Compound & Case & Theory & Remark & Result \\
\hline
2H-AlN & interstitial carbon atom ($\mathrm{C_{i}}$), total spin moment of 1 μB in the -1 charge state and 0 μB in the -2 charge state, with a metastable structure in the -1 charge state & HISS & such values missed their lab check & full width at half maximum of the emission band at 0 K for hole capture at charge -2 0.64 eV \\
one Zn atom filling a monovacancy 0.7 Å beneath the Ru(10$\bar{1}$0) surface & - & BEEF-vdW on rescaled rev-vdW-DF2 geometries & the same calculation in rev-vdW-DF2 missed its lab check on pure metals & substitution energy of Zn for Ru relative to bulk Zn and bulk Ru -0.51 eV; seg. energy (ref. like site at depth 4.6 Å, negative favors this site) -0.95 eV \\
CH$_{2}$CCHC(CH$_{2}$)O* → CH$_{2}$CCHCCH$_{2}$* + O* step on the Si-terminated PtSi(011) slab (axes b < a < c) & - & r2SCAN+rVV10//rev-vdW-DF2 & not checked against measurements; the surface itself rearranges & ΔE of reaction with adsorbates at infinite separation 0.40 eV \\
ZrO$_{2}$, polar orthorhombic Pca21 structure, O sublattice 1.56% vacant with no charge compensation & Zr$_{32}$O$_{63}$ periodic cell, no epitaxial constraint, relaxed lattice & GGA-PBEsol & not checked against measurements & a lattice parameter 5.255 Å; b-axis lattice constant 5.051 Å; lattice parameter c 5.062 Å \\
amorphous phase of In-Ga-Zn-O with 1:1:2 cation stoichiometry & O atom (bonded to 2 Ga and 1 Zn; 3.54 Å from the defect) at interstitial H (charge -1; as H on metal; nearest metals Ga at 1.6 Å, Zn at 2.1 Å, Ga at 2.6 Å, Zn at 2.7 Å and Ga at 3.1 Å) & r²SCAN & such values missed their lab check; a learned potential made the glass; usually not the lowest form at this charge & nuclear quadrupole coupling constant C_Q of ¹⁷O 4.68 MHz; quadrupolar asymmetry parameter η$_{Q}$ 0.88 \\
P adatom on the Al-terminated Al$_{3}$Ta(110) surface & 1.4 phosphorus atoms per square nanometre, energetically most favourable site & BEEF-vdW on rescaled rev-vdW-DF2 geometries & the same calculation in rev-vdW-DF2 missed its lab check on pure metals & energy change on dissociating gaseous PH$_{3}$ into one P adatom and 3/2 H$_{2}$(g) (negative if energy is released) -0.84 eV \\
V_OH defect (one H inside an O vacancy) in a-In-Ga-Zn-O with In:Ga:Zn = 1:3:2 & site mean & HSE & a learned potential made the glass; not checked against measurements; leaves out levels buried in the valence band, so may be too shallow; some of its traps are shallow in r2SCAN, and may ionise in a larger cell & ε$_{def}$ − E$_{CBM}$ (occupied Kohn-Sham level), q = -1 -1.22 eV \\
gas-phase dissociation SnMeCl2⁺ → SnCl2 + CH3⁺ & - & ωB97M-V//ωB97X-D3(BJ) & not checked against measurements & ΔE of dissociation at 0 K 2.92 eV \\
amorphous phase of InGaZnO$_{4}$ (3 K/ps quench) & Ga atom (bonded to 4 O at 1.81 to 1.92 Å) (the higher in coupling of 2 such), undefected host, quenched structure no. 2 & HSE06 on r2SCAN geometries & such values missed their lab check; a learned potential made the glass & ⁷¹Ga quadrupole coupling constant (C_Q) 28.2 MHz \\
tetragonal BaTiO$_{3}$ with a 180° domain wall parallel to (100) & out-of-plane-polarized, biaxial in-plane strain ε$_{∥}$ = -2% & HSE06 on r2SCAN+rVV10 geometries & not checked against measurements & domain-wall energy 22.9 mJ/m² \\
dication [Sc(HO$_{2}$)(H$_{2}$O)$_{5}$]²⁺ in water & distorted pentagonal bipyramidal, singlet, ligand bound by 1 O and 1 OH, protonated at coordinated O; ligand, in any protonation state: peroxide & B3LYP-D4/C-PCM with no outer waters & - & O–H distance for the bond involving the most positive hydrogen atom 0.972 Å; zero-point energy (ZPE) 361.6 kJ mol⁻¹; ligancy of Sc 7 \\
reaction Mo((CH3)3CN)2(N(CH3)2)2* → Mo((CH3)3CN)2(N(CH3)2)* + N(CH3)2* on Mo(110) precovered with 1.1 (CH3)3CN per nm² & lateral cell area: 1.75 nm² & optB88-vdW//rev-vdW-DF2 & the same calculation in rev-vdW-DF2 missed its lab check on clean surfaces' barriers; the barrier may be far too high, as the top wasn't joined to the reactant; no saddle, as the path falls straight to the products & maximum energy along the proposed reaction path, relative to the gas-phase reactant -3.97 eV \\
gaseous GaO(OH)⁻ & doublet, anion of: hydroxooxogallium & ωB97X-D3(BJ) & - & ω_1 (harmonic, 6 modes in ascending order) 177 cm^-1; ω_2 (harmonic, 6 modes in ascending order) 334 cm^-1; ω_3 (harmonic, 6 modes in ascending order) 534 cm^-1; ω_4 (harmonic, 6 modes in ascending order) 754 cm^-1; ω_5 (harmonic, 6 modes in ascending order) 793 cm^-1; ω_6 (harmonic, 6 modes in ascending order) 3837 cm^-1 \\
gas-phase dissociative attachment (e + GaH$_{3}$(PH$_{3}$) → PH$_{3}$ + GaH$_{3}$⁻) & - & r2SCAN-D4//ωB97X-D3(BJ) & not checked against measurements & thermochemical onset at 0 K 0.11 eV \\
bare monoclinic HfO2(-111) & ordered monolayer of the phosphonic acid C2H7O3P (R-PO(OH)2 → RPO3H* + H*, R = ethyl, H* on a surface anion) & rev-vdW-DF2 & this kind of calculation missed its lab check; at one density or more, a proton has passed between the heads, so the equation gives their average form; at one density or more, protons moved, so the layer isn't quite the equation's product & energetically most favourable coverage on a per-molecule basis, of 2.29 and 4.58 2.29 molecules/nm² \\
stack of α-In2Se3-type In2S3 (fourfold side up), α-In2Se3-type In2S3 (fourfold side down) and α-In2Se3-type In2S3 (fourfold side up) (bottom to top) in AcBbA BcCaB CbAaC stacking & stacking written from the bottom layer up, anion sites capitalized & DFT-LDA & not checked against measurements; the LDA lacks long-range dispersion & interlayer E$_{bind}$ (per interface) 9.71 meV/Å^2 \\